DFT results

Q: What does PBEsol give for Pb-doped Σ3 (111)[1-10] symmetric tilt grain boundary of fcc Cu (one impurity atom per 0.66 nm²) (remark: the same calculation in r2SCAN missed its lab check)?
A: The segregation energy from a substitutional site in bulk Cu (negative if bound) (most stable site) is 0.02 eV.